Simulation summary

Within WC, the (0001) surface of hcp Ag (P63/mmc) (12.1 Å film) is found to have a DOS near E<sub>F</sub> (about ±0.2 eV) of 0.298 states/eV per atom.
The (11-20) face of O3-NaRhO<sub>2</sub> (R-3m, No. 166) (9.4 Å thick layer) was studied in GGA-PBE, where its workfunction equals 3.6 eV.